Computed values

Formula & Space group & System & experiment & Theory & Remark & Result \\
\hline
Ca$_2$Si$_3$ & Immm & - & - & BLYP & - & formation enthalpy -0.27 eV atom⁻¹ \\
Zn7S4Te3 & R3m & - & - & DFT-PBEsol & - & formation enthalpy -0.57 eV atom⁻¹ \\
α-TiAu & - & under uniaxial strain of +0.8% in the [001] direction & - & rMS-RPBEl & - & calculated band gap 0.00 eV \\
Li$_2$Be$_2$PSb & P4mm & - & - & DFT-PBEsol & doubtful & static ε$_r$ 17.0 \\
MgO & Pm$\bar{3}$m & - & MgO (Fm-3m): band gap = 7.7 eV (direct, optical) & DD-r2SCANH & - & calculated minimum direct band gap 6.896 eV \\
ordered Mg$_{0.5}$Cd$_{0.5}$I & P6$_3$/mmc & - & - & vdW-DF3-opt2 & - & directionally averaged hole effective mass (harmonic mean) 0.746 m_0 \\
Nb$_4$Co$_3$Ir$_5$ & P2/m & - & - & DFT-PBEsol & - & mean interatomic distance between cobalt and its 6 nearest neighbouring atoms 2.440 Å; mean interatomic distance between iridium and its 6 nearest neighbouring atoms 2.511 Å \\
KLiMgSe2 & I-4m2 & - & - & DFT (r2SCAN) & - & average electron effective mass 0.26 m_0 \\
BiAsSe$_3$ & R3m & P = 2 GPa & - & rVV10 & - & cell volume per atom 25.8 Å³ per atom \\
TaW$_2$MoAs$_4$ & Amm2 & - & - & DFT-PBEsol & - & θ$_D$ from elastic constants 407.0 K \\
CdZn$_5$S$_4$Se$_2$ & P3m1 & - & - & DFT (r2SCAN) & - & calculated minimum direct band gap 1.916 eV \\
BeZn$_4$Se$_2$Te$_3$ & Cm & P = 1 GPa & - & hybrid DFT (HSE06) & - & cell volume per atom 24.7 Å³ per atom \\